crystal & case & theory & remark & ¹⁷O NMR quadrupolar coupling parameter C_Q [MHz] \\
\hline
amorphous-phase InGaZnO₄ & O atom (bonded to 2 In and 2 Zn; 3.81 Å from the defect) at interstitial H (charge -1; as a hydroxyl; nearest metals In at 2.5 Å, Ga at 2.6 Å, Ga at 2.7 Å, In at 2.8 Å and Ga at 2.9 Å) & LAK on r2SCAN geometries & such values missed their lab check; a learned potential made the glass; metals trap two of the electrons, and in HSE06 such forms are almost never as stable as charge +1 & -3.21 \\